OH(ads) on clean Ag(111), coverage 0.87 per nm², intact by rev-vdW-DF2 -> shortest O_ads–Ag_surf bond distance 2.27 Å